We ran LDA on tetragonal Ag₃Co [I4/mmm, tetragonal] (remark: not the ground state) and found that its net magnetization is 0.41 Bohr magnetons per atom.

When Ba4As2HBr [R-3m] is calculated with HSEsol, the calculated band gap E_g is 1.84 eV.